We ran ωB97X-D3(BJ) on the transition state of the gas-phase ligand exchange NiCp(NO) + AlCl3 → NiCl(NO) + AlCpCl2 (singlet path, step 1 of 2) (remark: spin-contaminated) and found that its separation of the aluminum and carbon atoms between which the reaction forms a bond is 2.29 angstrom and its Mayer bond order of the new Al–C bond made by the reaction is 0.45.